DFT results

| Crystal | Symmetry | Theory | Remark | Formation energy [eV per atom] |
|---|---|---|---|---|
| AlBNP | No. 156 | PET-OMat-S (machine-learned potential) | - | -0.77 |
| rhombohedral ScCuO2 | - | GGA-PBEsol | - | -2.55 |
| SnHg3Se2Te2 | No. 6 | optB86b-vdW | doubtful: it includes the strain energy of another functional's geometry | -0.15 |
| Ti2CS2 | I4/mmm | rVV10 | - | -0.82 |